formula	symmetry	case	functional	remark	result
Ti2CSn MAX phase	-	vanadium dopant on a Ti site, +1.6% biaxial strain in the (0001) plane (indexed on the ordered cell), 1 in 16	GGA-PBEsol	-	density of states within about 0.4 eV of the Fermi level 0.534 states/eV per atom
Cu4KS3	P4/mmm, No. 123	Se dopant on a S site (8-fold site), substituted fraction x = 1/12	rSCAN	doubtful	density of states within about 0.4 eV of the Fermi level 0.388 states/eV per atom
Zr5HfCN5	P3m1	-	GGA-PBEsol	-	density of states within about 0.4 eV of the Fermi level 0.283 states/eV per atom
PbZn3LaSi	P63/mmc, No. 194	-	PBEsol+D3(BJ)	doubtful	density of states within about 0.4 eV of the Fermi level 0.465 states/eV per atom
WNbTe3S	-	2D sheet	LDA	doubtful	density of states within about 0.4 eV of the Fermi level 0.538 states/eV per atom
Pt2Mo	Immm, No. 71	neutral Mo vacancy, cell size N_atoms = 27	r²SCAN	-	density of states within about 0.4 eV of the Fermi level 0.640 states/eV per atom
Ni3CoSi8	Pmmm, No. 47	-	r²SCAN	-	density of states within about 0.4 eV of the Fermi level 0.169 states/eV per atom
Zr2CS MAX phase	P63/mmc, No. 194	neutral S vacancy, cell size N_atoms = 32	optB88-vdW	doubtful	density of states within about 0.4 eV of the Fermi level 0.277 states/eV per atom
Pb3C2Ge	P3m1, No. 156	B dopant on a C site (site 2 of 2), doped with 12.5% boron	PBE+D3	-	density of states within about 0.4 eV of the Fermi level 0.195 states/eV per atom
In9MgLa2	P-3m1, No. 164	neutral interstitial La, cell size N_atoms = 36	r2SCAN+D3(BJ)-ATM	-	density of states within about 0.4 eV of the Fermi level 0.482 states/eV per atom
WN	P63mc, No. 186	neutral interstitial B atom, cell size N_atoms = 36	r2SCAN+rVV10	-	density of states within about 0.4 eV of the Fermi level 0.530 states/eV per atom
WCoP	Pnma, No. 62	-	r²SCAN	-	density of states within about 0.4 eV of the Fermi level 0.580 states/eV per atom
NiCo2TiSi5	Imm2, No. 44	W dopant on a Ti site, substituted fraction x = 1/4	r²SCAN	-	density of states within about 0.4 eV of the Fermi level 0.324 states/eV per atom
NbTiC2	R-3m, No. 166	-	LDA	-	density of states within about 0.4 eV of the Fermi level 0.322 states/eV per atom
WTaS2Se2	P3m1, No. 156	-	revPBE	-	density of states within about 0.4 eV of the Fermi level 0.352 states/eV per atom
Hf4TiC5	C2/m	-	GGA-PBEsol	-	density of states within about 0.4 eV of the Fermi level 0.154 states/eV per atom
Ti4TaC5	R-3m, No. 166	N dopant on a C site (site 2 of 3), doped with 6.67% nitrogen	GGA-PBEsol	-	density of states within about 0.4 eV of the Fermi level 0.239 states/eV per atom
Pt3Zn2La	Cmmm, No. 65	-	r²SCAN	-	density of states within about 0.4 eV of the Fermi level 0.421 states/eV per atom
BiSbMnFeO6	R3	-	LDA	doubtful	density of states within about 0.4 eV of the Fermi level 0.361 states/eV per atom; spin polarisation near the Fermi level -82.29 %
ZrHf2CN2	P-3m1, No. 164	-	AM05	-	density of states within about 0.4 eV of the Fermi level 0.284 states/eV per atom
W4ZrHf	F-43m, No. 216	Mo dopant on a Hf site, substituted fraction x = 1/4	GGA-PBEsol	-	density of states within about 0.4 eV of the Fermi level 0.507 states/eV per atom
MoPt2Si3	Pmc21	-	GGA-PBE	-	density of states within about 0.4 eV of the Fermi level 0.218 states/eV per atom
CdFeO2	R-3m	neutral O vacancy, 28-atom cell	GGA-PBEsol	-	density of states within about 0.4 eV of the Fermi level 0.495 states/eV per atom; spin polarisation near the Fermi level -92.00 %; net spin moment of the cell 28.01 μB; largest spin moment on one atom 3.774 μB
Pt2Ni4Si3	Amm2, No. 38	-	WC	-	density of states within about 0.4 eV of the Fermi level 0.268 states/eV per atom
Ni3PdRu4Si4	Pm, No. 6	-	SCAN	-	density of states within about 0.4 eV of the Fermi level 0.664 states/eV per atom
FeScGe	P31m, No. 157	neutral Ge vacancy (next to 3 Fe and 6 Sc), cell size N_atoms = 27	r²SCAN	-	density of states within about 0.4 eV of the Fermi level 0.645 states/eV per atom; spin polarisation near the Fermi level -36.51 %; net spin moment of the cell 22.52 μB; largest spin moment on one atom 2.829 μB
MoTaS3Se	P3m1, No. 156	Sc dopant on a Ta site, substituted fraction x = 1/4	LDA	-	density of states within about 0.4 eV of the Fermi level 0.263 states/eV per atom
beta-Ta2N	-	Sb dopant on a Ta site, doped with 16.7% antimony	GGA-PBEsol	-	density of states within about 0.4 eV of the Fermi level 0.368 states/eV per atom
Al4Cu3	C2/m, No. 12	Cd dopant on an Al site (next to 5 Al and 7 Cu), substituted fraction x = 1/20	r²SCAN	-	density of states within about 0.4 eV of the Fermi level 0.327 states/eV per atom
Pt2Sn2S2SbSe5	Cm, No. 8	two widely spaced dopants	LDA	-	density of states within about 0.4 eV of the Fermi level 0.304 states/eV per atom
Ag3InO2	R-3m, No. 166	-	GGA-PBEsol	-	density of states within about 0.4 eV of the Fermi level 0.148 states/eV per atom; shear modulus (Hill average) 3.81 GPa; Young's modulus (Hill average) 11.18 GPa; elastic constant C11 60.62 GPa; elastic constant C12 43.85 GPa; elastic constant C13 58.66 GPa
MnP-type PdGe	Pnma, No. 62	-	GGA-PBEsol	-	density of states within about 0.4 eV of the Fermi level 0.281 states/eV per atom